DFT results

r2SCAN meta-GGA run on a-InGaZnO4 model prepared by cooling at 270 K/ps, O atom (bonded to 1 Ga and 2 Zn; 1.99 Å from the defect) at an O vacancy holding two H (charge +2; as one H on metal and a hydroxyl; the missing O was bonded to 2 In, 1 Ga and 1 Zn; nearest metals Ga at 1.7 Å, Zn at 2.2 Å, In at 2.3 Å, In at 2.3 Å and In at 3.7 Å) (remark: not checked against measurements; a learned potential made the glass; without the cell's charged background, about 0.2 eV higher per unit of positive charge; with the core hole its sign may differ) finished: initial-state O 1s core-level binding energy shift relative to the O average in the defect-free film = 0.19 eV, O 1s binding energy shift in the initial-state approximation, relative to the same atom without the defect = 0.35 eV
r2SCAN+rVV10 run on interstitial O at the coincidence interface of tetragonal MoSi2(110) with two sheets of graphene, 0.71 nm² per solute atom, 4:13 coincidence of surface unit cells, 13.9° in-plane rotation, strain in graphene of 2.1% and 1.8% (remark: not checked against measurements; an idealized interface, with no sites tried inside the graphene) finished: free-surface segregation energy from an interstitial site in bulk MoSi2 (negative if bound) (solute on the graphene fracture surface) = -0.28 eV
r2SCAN+rVV10 run on Ga(NMe2)3 adsorbed on hydroxylated α-Al2O3(0001), with 15.3 bridging OH per nm², molecular adsorption, coverage 0.73 nm⁻² finished: surface deformation energy = 0.71 eV, adsorbate distortion energy = 1.14 eV, interaction energy of adsorbate and substrate frozen in their adsorbed geometries = -3.45 eV, nonlocal correlation contribution to the adsorption energy (dispersion) = -0.77 eV
a mean-field microkinetic model on r2SCAN+rVV10//rev-vdW-DF2 (worse than guessing on published processes) run on thermal ALD of IrSi on Si-terminated IrSi(011) (axes b < a < c) from Ir(acac)3, then SiHCl3, then H2, doses: 10 Pa for 2 s then 100 Pa for 10 s then 100 Pa for 10 s, with 5 s purges, acac: acetylacetonate (remark: this model missed its lab check; growth from the precursor alone may be false; the model has no sink for the precursor's carbon, so any that stays limits growth; some by-products' volatility is assumed; unlimited, CVD-like growth from an endless supply of gas, with solid C favoured) finished: net growth per cycle (GPC) of Ir at 300 °C = 0.26 atoms/nm², net growth per cycle (GPC) of Si at 300 °C = 0.35 atoms/nm²
rev-vdW-DF2 run on surface reaction CHCHCHCHCCH(ads) + O(ads) → CHCCHCHCCH(ads) + OH(ads) on Mo(111) (remark: not checked against measurements) finished: surface reaction energy ΔE, each adsorbate in its own cell = -0.44 eV
HSE06 hybrid DFT run on MgO (magnesia), As_O, zero net charge, N↑ − N↓ = 1 finished: radial distance R of the 6 nearest Mg atoms from As = 2.31 Å, spring constant along the As–Mg axis for each of the 6 nearest Mg atoms = 10.5 eV/Å²
HSE06 on r2SCAN+rVV10 geometries run on free-standing wurtzite (P6_3mc) GaN(10-10) slab with 4 cation layers, pristine surface (remark: not checked against measurements) finished: surface energy (mean of both faces) = 1.78 J/m2, E_rel (ref. bulk WZ, P63mc) = 459.5 meV per cation, size of the vacuum-level shift from one face to the other = 0.00 eV
ωB97M-V/C-PCM//B3LYP-D4 run on oxidation of the Si–Si bond in the silicon cluster model SiH2(OH)-SiF3 by HO2⁻ in aqueous solution, 3 additional explicit water molecules, 1 M etchant, stepwise oxidation, alternative to the lowest pathway found (remark: this method missed its lab check) finished: effective activation Gibbs energy at 25 °C (maximum rise above the lowest preceding minimum, reactants included) = 37.8 kJ/mol
harmonic transition-state theory on RPBE//rev-vdW-DF2 run on decomposition Al(CH3)2Cl2* → Al(CH3)2Cl* + Cl* over Al-terminated γ-TiAl(110) (remark: no saddle was found on the path) finished: 200 °C forward rate constant, log10(k/s⁻¹) = 2.4, 300 °C forward rate constant, log10(k/s⁻¹) = 4.0, 400 °C forward rate constant, log10(k/s⁻¹) = 5.2, log10 of the reverse reaction rate per site in s⁻¹ at unit coverages and 300 °C = 6.4
r2SCAN+rVV10 run on polar orthorhombic (Pca21) ZrO2 with Si on 3.12% of the cation sites and uncompensated vacancies on 3.12% of the O sites, stress-free, one quasi-random Zr31SiO62 cell finished: average Born effective charge of Si = 4.38 e, average Born effective charge of Zr = 5.25 e, average Born effective charge of O = -2.70 e
PBEsol + Kubo-Greenwood run on Al2Ca in Fd-3m, randomly placed Ca vacancies, 5.9 per 100 lattice sites, or 18% of the Ca sites, atoms at rest, averaged over directions (remark: not checked against measurements) finished: electrical resistivity in the T → 0 limit = 20.8 μΩ-cm, ρ_res/c (c = defect concentration) = 3.5 μΩ cm per % of sites
r2SCAN+rVV10//rev-vdW-DF2 run on Ru(CH2C(CH)CH2)(C6H6)* → Ru(C6H6)* + CH2C(CH)CH2* on Ru(0001) (remark: the same calculation in rev-vdW-DF2 missed its lab check) finished: forward barrier Ea,fwd, referenced to the adsorbed reactant = 0.32 eV
scalar-relativistic LDA run on free pair of neutral sodium and yttrium atoms, pair energy minus the sum of the isolated-atom energies, lowest state found (remark: not checked against measurements) finished: interaction energy at a separation of 1.1 Å = 55.76 eV, interaction energy at a separation of 1.2 Å = 38.74 eV, interaction energy at a separation of 1.3 Å = 26.96 eV, interaction energy at a separation of 1.4 Å = 18.84 eV, interaction energy at a separation of 1.5 Å = 12.99 eV, interaction energy at a separation of 1.6 Å = 8.906 eV
r2SCAN+rVV10 run on polar o-ZrO2 co-doped with cation-site Al (6.25%) and anion-site F (3.12%), σ = 0, single SQS configuration, Zr30Al2O62F2 finished: Q_Bader(Al), mean = 2.60 e, Q_Bader(Zr), mean = 2.69 e, Q_Bader(O), mean = -1.36 e, Q_Bader(F), mean = -0.84 e
B2GP-PLYP-D3(BJ)//ωB97X-D3(BJ) run on the gas-phase dissociation CH2NMe2 → CH3N(CH)CH3 + H, parent molecule: dimethylaminomethyl radical (remark: not checked against measurements) finished: dissociation energy at 0 K = 3.01 eV
ωB97X-D3(BJ) run on gaseous RuOBr⁻, quintet, anion of: bromooxoruthenium finished: zero-point energy = 0.078 eV
rev-vdW-DF2 run on H loss from Si3H8* to give SiH3SiHSiH3* and H* on the Si-terminated (112) facet of tetragonal-phase MoSi2 already carrying 12.1 O adatoms per nm², surface cell area 1.24 nm² (remark: not checked against measurements; the surface itself rearranges; the layer has a lower arrangement that the search missed; may include a further rebuilding of the surface) finished: surface reaction energy ΔE, each adsorbate in its own cell = -0.36 eV
r2SCAN+rVV10 run on hydrogenated silicon-rich silicon nitride (SRN, a-SiN:H, H atomic fraction 13%) represented by Si52N56H16, reaction Si-H + H2O → Si-OH + H2 of one molecule with one Si-H bond, one representative 1.48 Å bond, attacked Si coordinated by 1 H and 3 N, leaving H by 1 Si (remark: this method missed its lab check on reaction energies; the glass is a bond-switching model) finished: E(reacted glass) + E(gas-phase by-product) − E(pristine glass) − E(gas-phase reactant) = -1.23 eV
r2SCAN+rVV10 run on vacuum-separated ZrO2 (010) slab containing 6 cation layers and constructed from the monoclinic structure (space group P21/c), pristine surface, (1×2) cell (remark: not checked against measurements) finished: mean effective coordination number CN_eff for cation plane 1 from the top surface and its counterpart from the bottom surface = 5.2, mean effective coordination number CN_eff for cation plane 2 from the top surface and its counterpart from the bottom surface = 6.4, mean effective coordination number CN_eff for cation plane 3 from the top surface and its counterpart from the bottom surface = 6.5
scalar-relativistic r2SCAN run on free pair of neutral technetium and lead atoms, in the lowest electronic state located finished: ΔE from the lowest to the next-lowest electronic configuration found at R = 2 Å = 0.64 eV
DD-PBE0 on HSE06 geometries run on low quartz (silicon dioxide), Ag_i, q = 0, S = 1/2, approximately C2 symmetry (remark: this charge is never the stable one) finished: summed spin population Σρ(Ag) = 0.35 electrons, summed spin population Σρ(O) = 0.45 electrons, summed spin population Σρ(Si) = 0.20 electrons
r2SCAN+rVV10 run on Si0.5Ge0.5(100)-(2×1), with one H on each dimer atom, etch step (*Ge)2(*SiH)GeF + HF(g) + H2O(g) → (*Ge)(*SiH)GeF2 + *GeH + H2O(g) (HF breaking the Ge-Ge back bond, with H2O as the proton's relay), 1.22 nm² cell (remark: one random arrangement of the alloy) finished: zero-point energy contribution to the activation energy from the adsorbed state = -0.14 eV, ZPE correction to ETS (referenced to separated reactants) = 0.04 eV, ZPVE correction to the pre-reaction co-adsorption energy of both molecules = 0.17 eV, change in zero-point energy from the separated reactants to the separated products = 0.00 eV
HSE06 on r2SCAN geometries run on non-crystalline In-Zn oxide of metal composition In:Zn = 1:1, In atom (bonded to 6 O; 3.77 Å from the defect) at interstitial H (charge -1; as a hydroxyl; nearest metals In at 2.6 Å, In at 2.7 Å, In at 2.7 Å, Zn at 2.9 Å and Zn at 3.1 Å) (remark: such values missed their lab check, which had only other elements; a learned potential made the glass; metals trap two of the electrons, and in HSE06 such forms are almost never as stable as charge +1; includes a lasting rearrangement of the glass) finished: ¹¹⁵In C_Q = -107 MHz
HISS run on near-interface As dangling bond backed by Al, Ga and In (one each) in an Al2O3 on As-terminated In0.5Ga0.5As(001) stack, 1.1 Å into the In0.5Ga0.5As from interface 1, the upper As-terminated (001) face of In0.5Ga0.5As against Al2O3, total charge 0, reaction: As• + H2 → As-H + H (remark: one path at one site in one model; the released atom ends up bonded, not free; not checked against measurements) finished: EIS relative to neutral DB + H2(g) = 0.30 eV, final-state energy, EFS, with the bare neutral dangling bond and H2 in the gas phase as the energy zero = -0.09 eV, reaction energy for infinitely separated reactants and products = 1.65 eV